Crystal & System & Functional & min. d(Al–Si), adsorbate Al to surface Si [angstrom] & min. d(Cl–Si), adsorbate Cl to surface Si [angstrom] & Largest Al-Cl bond length change upon adsorption [angstrom] \\
\hline
AlCl₃ on the bare p(2×2)-reconstructed Si(100) surface with buckled dimers & coverage 0.85 per nm², intact & r²SCAN+rVV10 & 2.40 & 2.32 & 0.270 \\